Simulation summary

Measurements on CaWO4 (I41/a) find a thermal conductivity of 4.6 W/(m K) (single crystal). Within Boltzmann equation in PET-MAD, on a structure that the potential relaxed and DFT didn't, calcium tungstate in I41/a (temperature: 300) is found to have an off-diagonal share of the lattice thermal conductivity at 300 K in an MLIP-based BTE calculation of 13.67 %, a fractional four-phonon scattering rate Γ_4/Γ_tot of heat-carrying phonons at 300 K from the Boltzmann transport equation (BTE) using an ML interatomic potential of 4.9 %, a phonon mean free path at which the normalized cumulative κ_L reaches 0.5 (BTE with an MLFF, T = 300 K) of 8.9 nm, a 300 K lattice thermal conductivity (LTC) along a from the Peierls–Boltzmann equation using a machine-learned potential of 2.89 W/mK, a BTE-calculated LTC along the b axis at 300 K using a machine-learning force field (MLFF) of 2.89 W/mK and a lattice thermal conductivity along the c axis at 300 K (BTE, MLIP) of 2.49 W/mK.
Within Boltzmann equation in PET-MAD, on a structure that the potential relaxed and DFT didn't, CdSnSb2 in I-42d (temperature: 300) is found to have an off-diagonal share of the lattice thermal conductivity at 300 K in an MLIP-based BTE calculation of 1.82 %, a fractional four-phonon scattering rate Γ_4/Γ_tot of heat-carrying phonons at 300 K from the Boltzmann transport equation (BTE) using an ML interatomic potential of 15.3 %, a phonon mean free path at which the normalized cumulative κ_L reaches 0.5 (BTE with an MLFF, T = 300 K) of 221.2 nm, a 300 K lattice thermal conductivity (LTC) along a from the Peierls–Boltzmann equation using a machine-learned potential of 7.15 W/mK, a BTE-calculated LTC along the b axis at 300 K using a machine-learning force field (MLFF) of 7.15 W/mK and a lattice thermal conductivity along the c axis at 300 K (BTE, MLIP) of 7.46 W/mK.